DFT results

compound, symmetry, system, functional, remark, result
polar o-Hf₀.₅Zr₀.₅O₂ with 18.8% of the cations replaced by Ho and 4.69% of the O sites left vacant as compensation, -, "fully relaxed, single Hf₁₃Zr₁₃Ho₆O₆₁ SQS", r2SCAN+rVV10, the polar phase is strongly distorted; a more distorted form of the stress-free polar phase is lower, mean q_B(Ho) 2.20 e; mean q_B(Hf) 2.72 e; mean q_B(Zr) 2.68 e; mean q_B(O) -1.37 e
a-Ga-Zn-O (cation ratio Ga:Zn = 2:1), -, "Ga atom (bonded to 4 O at 1.82 to 1.91 Å), non-defective cell, melt-quench realization 3", LAK on r2SCAN geometries, such values missed their lab check; a learned potential made the glass, C_Q(⁷¹Ga) 23.8 MHz
single Br atom on free-standing graphene with a divacancy whose 4 edge carbons are substituted by O, -, -, rev-vdW-DF2 on r2SCAN+rVV10 geometries, "r2SCAN+rVV10 missed the one such barrier measured; bonds of the sheet break open; the atom probably desorbs more easily than it passes; partly strain, at r2SCAN+rVV10's lattice constant", sheet-crossing barrier E_b referenced to the landing site 3.21 eV
NbSi₂, P6₂22, Mo substituting for Nb (Mo_Nb), RPBE on r2SCAN geometries, not checked against measurements, solution energy of Mo relative to bulk Mo and bulk Nb 0.38 eV